Co (cobalt) in P63/mmc, #194, (0001) cleavage through a layer of substitutional Pd on Co sites, 4.78 Pd per nm² or 1 per 4 primitive cells of the plane, neutral cell, cut between atomic planes 1.98 Å apart / RPBE on rescaled PBEsol geometries (remark: the same calculation in PBEsol missed its lab check) / change in relaxed work of separation per Pd atom (bulk-to-surface segregation energy, negative if embrittling): -0.63 eV / relative change in relaxed cleavage energy compared with the pristine crystal: -12.0 %